At the OFR2 level, a Ca_Y center in Mg3Y3PdGa2 [P31m] (1 of 9 replaced) (remark: doubtful: it includes the strain energy of another functional's geometry) shows a substitution energy of 0.72 eV.